First-principles data

Calculations on the tin-magnesium pair (SnGa–MgGa) in wurtzite GaN with HSE06 (remark: shallow levels aren't counted) yield a sole stable charge state q of 0 e.